First-principles data

crystal; system; method; remark; final-state component of the Zn 2p3/2 CLS (referenced to the substrate line) [eV]
hydroxylated wurtzite ZnO(0001), with 5.6 bridging OH per nm²; "surface Zn atom (bonded to 4 O; 1.3 Å below the adsorbate-free surface's top heavy atom; one of 2 alike) beside intact adsorbed NH3, coverage 0.92 per nm²"; r2SCAN ΔSCF on r2SCAN+rVV10 geometries; "the slab has an unscreened polarization field; a bond of the surface opens"; 0.20